r2SCAN predicts that ordered TiTa₀.₅Nb₀.₅C₂ (P2/c) has a formation energy from the elements of -0.88 eV per atom.

r2SCAN+rVV10 gives La2Au2In (P4/mbm) a shear modulus μ of 26 GPa and an elastic modulus (E) of 69 GPa.

r2SCAN predicts that Pd₃AsS₅ (P2₁2₁2₁) has a shear modulus μ of 33 GPa and an elastic modulus (E) of 84 GPa.

r2SCAN gives Al₂Fe₂N (P4̄m2) (elements: metals) a minimum anti-site pair energy of 1.20 eV.

r2SCAN predicts that NiBe (Cmcm) has a mass density of 6.35 g/cc, an E_compound − E_competing phases of 121 meV atom⁻¹, an E_coh per atom of 4.57 eV per atom and a density of states at the Fermi energy of 0.38 per eV per atom. When NiBe (Pm-3m) is measured, the density is 6.252 g/cm³ (X-ray density).

r2SCAN gives kesterite ZnCu₂SiS₄ a bulk modulus B0 of 87 GPa.

r2SCAN+rVV10 gives Cs₂C₁₄As₃ (P1̄) a cell volume per atom of 20.1 Å3/atom.

r2SCAN+U, at the ground state's structure predicts that ScGdRb₂O₄ (P3̄1m) has an estimated EC − E_5d(Ce³⁺) of 0.41 eV.

r2SCAN+rVV10 gives the (001) surface of LiInTe (P4/nmm) an IP of 4.15 eV.

r2SCAN gives Sr6O5(O2) (P4/nmm) a mass density of 4.93 g/cc, an E_compound − E_competing phases of 16 meV atom⁻¹ and an E_coh per atom of 5.11 eV per atom.

r2SCAN predicts that BiRhSb (P2₁/c) has a cell volume per atom of 23.5 Å3/atom.

HSE06 gives monoclinic GaTe a calculated lowest direct bandgap of 1.70 eV and a calculated fundamental gap including spin–orbit effects of 1.62 eV. In experiments on it, the band gap is 1.7 eV (monoclinic) and the band gap is 1.8 eV (layered, 0 K).

r2SCAN predicts that the (112) surface of ordered MnCoNiSn₀.₅Ge₀.₅ (Pmmm) has a γ_surf of 1.65 J/m^2.

r2SCAN gives Mn₃La₄O₁₂ (P2₁/c) a formation energy from the elements of -3.01 eV per atom.

r2SCAN gives Zr₄GaN₄ (P4mm) (anion: N) a hydrolysis energy (forming NH₃) of -1.53 eV per H₂O.

r2SCAN predicts that AlCrAu₂ (I4/mmm) has a cell volume per atom of 16.2 Å3/atom.

r2SCAN+rVV10 predicts that the (114) surface of Sn₃Ca₄Te₇ (I4/mmm) (remark: perhaps lowered by a distortion) has a γ_surf of 0.44 J/m^2.

r2SCAN+rVV10 gives PtRbCs₅Te₂ (Pnma) a mass density of 4.88 g/cc, an E_compound − E_competing phases of 19 meV atom⁻¹ and an E_coh per atom of 2.62 eV per atom.

DD-RSH-CAM with spin-orbit coupling gives HgLi₂SiO₄ (Pnma) a calculated electronic band gap of 4.42 eV.

r2SCAN predicts that the (11-20) surface of beta-Ge3N4 (P63/m) has an ionisation energy I at the semilocal level of 6.40 eV and an E_vac − E_CBM (semilocal DFT) of 3.69 eV.

PBEsol predicts that ScMn₄N₅ (Immm) has a site magnetic moment (max.) of 2.77 μB, a Js of 0.00 T, a magnitude of the spin polarization at the Fermi level of 0.00 % and an energy advantage of parallel spin alignment over the best alternative arrangement of -24 meV per magnetic atom.

r2SCAN predicts that Ti₁₀O₁₉ (C2/m) has a mass density of 3.77 g/cc, an E_compound − E_competing phases of 9 meV atom⁻¹, an E_coh per atom of 6.77 eV per atom and a density of states at the Fermi energy of 0.18 per eV per atom. Experiment gives Ti10O19 (phase not stated) a cohesive energy of 6.5508 eV per atom (0 K).

r2SCAN predicts that Zn₂Au₄Sr (I4/mmm) has a mass density of 12.51 g/cc, an E_compound − E_competing phases of 31 meV atom⁻¹, an E_coh per atom of 3.11 eV per atom and a density of states at the Fermi energy of 0.25 per eV per atom.

HSE06, of the electrons alone, at long wavelengths gives HfBaNaSbO₆ (P4₂/mmc) an index of refraction of 1.934 and an optical anisotropy Δn of 0.004.